Task: estimate the r2SCAN+rVV10 result for cubic YF$_{3}$ (yttrium fluoride) [Pm$\bar{3}$m].
Answer: ΔH$_{f}$ -4.38 eV/atom
In experiments on YF3 (Pnma), the formation enthalpy is -4.4535 eV/atom (298 K).

Q: What does DFT (r2SCAN) give for orthorhombic V$_{3}$GeC [Cmcm]?
A: The ΔH$_{f}$ is -0.54 eV/atom.